compound; symmetry; theory; remark; enthalpy of formation [eV per atom]
PoAlGaO4; I-4m2; BLYP; doubtful: it includes the strain energy of another functional's geometry; -1.87
Pb3Ge2HgTe6; C2/m; PBEsol; -; -0.20
LuTeF; R-3m; HSE06; -; -2.66
TaIr2In; I4/mmm; PBEsol; -; -0.37